Calculated properties

the study of a defect in DD-RSH-CAM (with r2SCAN's lattice and size correction) gives N at the S position (N(S)) in rock-salt MgS a defect's donor level by DD-RSH-CAM, below the conduction-band bottom of 3.12 eV, a defect's acceptor level by DD-RSH-CAM, above the valence-band top of 1.33 eV and a defect's deepest level by DD-RSH-CAM, from the nearer band edge of 1.33 eV. the study of a defect in DD-RSH-CAM (on r2SCAN+rVV10's structures) predicts that a vacancy on the As sublattice (V(As)) in chalcopyrite CdSiAs2 has a defect's donor level by DD-RSH-CAM, below the conduction-band bottom of 1.29 eV, a defect's acceptor level by DD-RSH-CAM, above the valence-band top of 0.51 eV and a distance of the anion vacancy's deepest level from a band edge, by DD-RSH-CAM of 0.51 eV. the study of a defect in DD-RSH-CAM (with r2SCAN+rVV10's lattice and size correction) predicts that Ge on As's site in Al5As3S3 in Pna21 has a defect's donor level by DD-RSH-CAM, below the conduction-band bottom of 2.49 eV, a defect's acceptor level by DD-RSH-CAM, above the valence-band top of 1.10 eV and a defect's deepest level by DD-RSH-CAM, from the nearer band edge of 1.10 eV. the study of a defect in DD-RSH-CAM (with r2SCAN's lattice and size correction) predicts that As at the Se position (As(Se)) in monoclinic Zn2Al2Se5 in No. 4 has a defect's donor level by DD-RSH-CAM, below the conduction-band bottom of 2.74 eV, a defect's acceptor level by DD-RSH-CAM, above the valence-band top of 0.98 eV and a defect's deepest level by DD-RSH-CAM, from the nearer band edge of 0.98 eV. a hydrogen-like model (on r2SCAN's band mass) gives a vacancy on the N sublattice (V(N)) in triclinic MgZn2In4Al3SnSbN12 in No. 1 (remark: a hydrogen-like estimate) a defect's donor level by DD-RSH-CAM, below the conduction-band bottom of 0.02 eV and a defect's deepest level by DD-RSH-CAM, from the nearer band edge of 0.02 eV. the study of a defect in DD-RSH-CAM (with r2SCAN's lattice and size correction) gives N at the O position (N(O)) in trigonal BiAlWO6 in No. 159 a defect's donor level by DD-RSH-CAM, below the conduction-band bottom of 2.85 eV, a defect's acceptor level by DD-RSH-CAM, above the valence-band top of 1.48 eV and a defect's deepest level by DD-RSH-CAM, from the nearer band edge of 1.48 eV. the study of a defect in DD-RSH-CAM (with r2SCAN+rVV10's lattice and size correction) gives a vacancy on the F sublattice (V(F)) in tetragonal Na3CdOF3 in No. 123 a defect's donor level by DD-RSH-CAM, below the conduction-band bottom of 1.20 eV and a distance of the F vacancy's deepest level from a band edge, by DD-RSH-CAM of 1.20 eV. a hydrogen-like model (on r2SCAN+rVV10's band mass) predicts that N vacancy in In2AlN3 in Cmc21 (remark: a hydrogen-like estimate) has a defect's donor level by DD-RSH-CAM, below the conduction-band bottom of 0.02 eV. the study of a defect in DD-RSH-CAM (with r2SCAN's lattice and size correction) predicts that interstitial H (H(i)) in B3 BeTe has a defect's donor level by DD-RSH-CAM, below the conduction-band bottom of 1.90 eV, a defect's acceptor level by DD-RSH-CAM, above the valence-band top of 1.04 eV, a defect's deepest level by DD-RSH-CAM, from the nearer band edge of 1.04 eV and a formation energy of interstitial H⁺ at the valence-band top, from H2 gas, by DD-RSH-CAM of 1.38 eV. the study of a defect in DD-RSH-CAM (with r2SCAN's lattice and size correction) gives interstitial H in ZnBe3Te4 in P-43m a defect's donor level by DD-RSH-CAM, below the conduction-band bottom of 2.04 eV, a defect's acceptor level by DD-RSH-CAM, above the valence-band top of 0.96 eV, a defect's deepest level by DD-RSH-CAM, from the nearer band edge of 0.96 eV and a formation energy of interstitial H⁺ at the valence-band top, from H2 gas, by DD-RSH-CAM of 1.28 eV.